Formula, Symmetry, System, Functional, d_min(B-Si) [Å], d_min(B-V) [Å], B offset from the closest perfect-lattice Si position (a vacancy) [Å]
VSi2, No. 180, "B at a vacancy trap on the Si sublattice, 5 Si and 5 V around the boron atom", r²SCAN, 2.32, 2.44, 0.00